Simulation summary

crystal & system & theory & remark & initial-state Ga 1s binding-energy shift (relative to its element's mean in the defect-free film) [eV] & initial-state Ga 1s binding-energy shift (relative to the same atom without the defect) [eV] \\
\hline
amorphous Ga₂O₃ & Ga atom (bonded to 5 O; 3.21 Å from the defect) at an O vacancy holding one H (charge +1; as H on metal; the missing O was bonded to 3 Ga; nearest metals Ga at 1.8 Å, Ga at 2.1 Å, Ga at 2.4 Å, Ga at 3.2 Å and Ga at 3.5 Å) & r2SCAN meta-GGA & not checked against measurements; a learned potential made the glass; without the cell's charged background, about 0.2 eV higher per unit of positive charge; with the core hole its sign may differ & 0.16 & 0.09 \\